DFT results

crystal  case  method  remark  result
NiCl<sub>2</sub>(10-14)  reaction Ni* + 2 Cl* + 2 CF3COOH(g) → Ni vacancy + Ni(CF3COO)2(g) + 2 HCl(g) at a top Ni atom (originally bonded to 5 Cl), surface unit cell of 1.44 nm²  rev-vdW-DF2//r2SCAN+rVV10  r2SCAN+rVV10 missed its lab check on which materials etch; another spin state is close in energy  overall reaction energy per atom removed 3.43 eV
neutral Cl atom interacting with a neutral Se atom in vacuum  lowest-energy electronic solution found, head-on encounter, energy as E<sub>CM</sub>  scalar-relativistic CCSD(T)  not checked against measurements  distance of closest approach at 1 eV 1.689 Å; distance of closest approach at 3 eV 1.619 Å; distance of closest approach at 10 eV 1.470 Å; distance of closest approach at 30 eV 1.274 Å; distance of closest approach at 100 eV 1.011 Å; distance of closest approach at 300 eV 0.748 Å